ωB97M-V/SMD//B3LYP-D4 with 12 explicit outer waters run on [Pt(C₃H₂O₄)(OH)₂(H₂O)₂] species in an aqueous medium, octahedral, singlet, ligand bound by 2 carboxyl O; ligand, in any protonation state: malonate finished: total intrinsic atomic orbital (IAO) charge on the outer waters = 0.15 e
ωB97M-V/SMD//B3LYP-D4 with 12 explicit outer waters run on [Ru(C₂H₄NO₂)₂(H₂O)₂] species in an aqueous medium, octahedral, singlet, ligand bound by 2 amine N and 2 carboxyl O; ligand, in any protonation state: glycinate finished: total intrinsic atomic orbital (IAO) charge on the outer waters = -0.11 e
ωB97M-V/SMD//B3LYP-D4 with 12 explicit outer waters run on aqueous [Hf(C7H4O3)(H2O)6]²⁺, square antiprismatic, singlet, ligand bound by 1 carboxyl O and 1 phenolic O; ligand, in any protonation state: salicylate finished: total intrinsic atomic orbital (IAO) charge on the outer waters = 0.74 e
ωB97M-V/SMD//B3LYP-D4 with 12 explicit outer waters run on [Hf(C₂H₅O₂)(OH)₅]²⁻ anion in water, octahedral, singlet, ligand bound by 1 alcohol O, protonated at alcohol O; ligand, in any protonation state: ethylene glycol finished: total intrinsic atomic orbital (IAO) charge on the outer waters = -0.79 e
ωB97M-V/SMD//B3LYP-D4 with 12 explicit outer waters run on [Cu(H₂PO₂)(H₂O)₂] species in an aqueous medium, T-shaped, singlet, ligand bound by 1 O; ligand, in any protonation state: hypophosphite finished: total intrinsic atomic orbital (IAO) charge on the outer waters = -0.05 e
ωB97M-V/SMD//B3LYP-D4 with 12 explicit outer waters run on aqueous [Ce(C2F3O2)(H2O)8]²⁺, tricapped trigonal prismatic, doublet, ligand bound by 1 carboxyl O; ligand, in any protonation state: trifluoroacetate finished: total intrinsic atomic orbital (IAO) charge on the outer waters = 0.54 e
ωB97M-V/SMD//B3LYP-D4 with 12 explicit outer waters run on monoanion [CuBr₂]⁻ in water solution, linear coordination, spin singlet finished: total intrinsic atomic orbital (IAO) charge on the outer waters = -0.20 e
ωB97M-V/SMD//B3LYP-D4 with 12 explicit outer waters run on [MnBr(H₂O)₅]⁺(aq), octahedral coordination, spin sextet finished: total intrinsic atomic orbital (IAO) charge on the outer waters = 0.37 e